r2SCAN+rVV10 gives the ligand transfer O* + Hacnac → O-H* + acnac* (acnac = 4-iminopent-2-en-2-olate), which hands acnac to a top Si atom (originally bonded to 4 O) on a-SiO2 with free OH at 1.4 per nm² (in-plane supercell area: 1.45 nm2) (remark: another Si also takes a fifth neighbour, which the equation doesn't show; one patch of a glass that a learned potential made; the site is in a strained three-membered ring; the surface is metastable, as it has a lower form) a ZPE(TS) − ZPE(adsorbed state) of -0.03 eV, a ZPE correction to ETS (referenced to separated reactants) of 0.03 eV, a zero-point energy change upon adsorption prior to reaction of 0.06 eV and a zero-point vibrational energy correction to the reaction energy, separated reactants to product of 0.02 eV.
r2SCAN+rVV10 gives the reaction SiH3* → SiH2* + H* (decomposition of an adsorbed fragment; the group's H moves to a surface Ge atom that is three or more bonds from its site, and its Si atom bonds to a surface Ge atom that is two bonds from its site) at the two atoms of one dimer (Ge-SiH3 and Ge-H) on otherwise adsorbate-free Ge(001)-2×1 at +1.5% in-plane strain (2.64 nm² simulation cell) (remark: other bonds change too; the saddle covers only part of the step) a ZPE correction to Ea of -0.08 eV.
r2SCAN+rVV10 predicts that the reaction N-Zr(C5H5)(NMe2)2* + NH3 + NH3 → N-Zr(C5H5)(NH2)(NMe2)* + HNMe2 + NH3 (co-reactant's ligand exchange; following N-H* + ZrCp(NMe2)3 → N-Zr(C5H5)(NMe2)2* + HNMe2; the grafted Zr is bonded to one NH of the surface) on NH2/NH-terminated β-Si3N4(0001) (6.0 and 6.0 nm⁻², respectively) (computational cell spanning 1.50 nm^2) has a change in zero-point energy from the adsorbed initial state to the transition state of -0.13 eV, a ZPE contribution to the barrier height measured from the separated reactants of 0.05 eV, a zero-point correction to the co-adsorption energy of both molecules before reaction of 0.18 eV and a ZPE(separated products) − ZPE(separated reactants) of 0.02 eV.
r2SCAN+rVV10 predicts that the etch step Br2(g) → Br (on 1 As) + Br (on 1 In) (Br2 breaking its Br-Br bond) on bare InAs(110) (1.57 nm² cell) (remark: the saddle may be that of another motion) has a ΔE_ZPE, adsorbed reactant to TS of 0.00 eV and a zero-point vibrational energy (ZPVE) contribution to the transition state energy relative to isolated reactants of 0.01 eV.
r2SCAN+rVV10 predicts that the etch step (*Si)2(*SiH)SiF + HF(g) → (*Si)(*SiH)SiF2 + *SiH (HF breaking the Si-Si back bond; doped with P; P in place of a subsurface Si, two bonds from the site) on Si(100)-2×1 with the dangling bond of every dimer atom saturated by one H (lateral cell size: 1.18 nm²) (remark: a state is metallic, and so sensitive to the k-mesh) has a ΔE_ZPE, adsorbed reactant to TS of -0.16 eV, a zero-point vibrational energy (ZPVE) contribution to the transition state energy relative to isolated reactants of -0.09 eV and a zero-point energy term in the adsorption energy of the pre-reaction complex of 0.07 eV.
r2SCAN+rVV10 gives the reaction O-H* + SiH3Me → O-SiH2Me* + H2 (first ligand exchange) on hydroxylated monoclinic-phase HfO2(-111) at 2.3 terminal plus 2.3 bridging OH per nm² (computational cell spanning 1.31 nm^2) a change in zero-point energy from the adsorbed initial state to the transition state of 0.00 eV, a ZPE contribution to the barrier height measured from the separated reactants of 0.05 eV, a ZPE(adsorbed pre-reaction complex) − ZPE(separated reactants) of 0.06 eV and a ZPE(separated products) − ZPE(separated reactants) of -0.17 eV.
r2SCAN+rVV10 gives the ligand transfer F* + B(CH3)3 → CH3* + BF(CH3)2, which hands CH3 to a top Al atom (originally bonded to 2 O and 2 F) on fluorinated α-Al2O3(0001), with 10.2 F per nm² (1.37 nm² cell) (remark: the starting site has a lower form) a ZPE(TS) − ZPE(adsorbed state) of -0.01 eV, a ZPE correction to ETS (referenced to separated reactants) of 0.05 eV, a zero-point energy change upon adsorption prior to reaction of 0.05 eV and a ΔE_ZPE for the reaction, from isolated reactants to isolated products of -0.01 eV.
r2SCAN+rVV10 predicts that the etch step (*Ge)(*Si)(*SiH)GeF + HF(g) + H2O(g) → (*Si)(*SiH)GeF2 + *GeH + H2O(g) (HF breaking the Ge-Ge back bond, with H2O as the proton's relay) on Si0.5Ge0.5(100)-(2×1), with one H on each dimer atom (at the Ge that starts bonded to F at 1.77, Si at 2.40, Si at 2.47 and Ge at 2.44 Å, whose 2.44 Å bond breaks, 1.22 nm² cell) (remark: one random arrangement of the alloy) has a ΔE_ZPE, adsorbed reactant to TS of -0.13 eV, a zero-point vibrational energy (ZPVE) contribution to the transition state energy relative to isolated reactants of 0.04 eV, a ZPE contribution to E_coads of both molecules before reaction of 0.17 eV and a ZPE(separated products) − ZPE(separated reactants) of 0.00 eV.